Simulation summary

Al8CeCo2 (#55) by DFT (r2SCAN) -> number of 5d electrons per cerium atom in filled states 2.5, Ce 5d-band center vs. E$_F$ (occupied states) -2.98 eV, number of 4f electrons per cerium atom in filled states 1.2, Ce 4f-band center vs. E$_F$ (occupied states) -0.45 eV, number of 3d electrons per cobalt atom in filled states 8.1, Co 3d-band center vs. E$_F$ (occupied states) -2.17 eV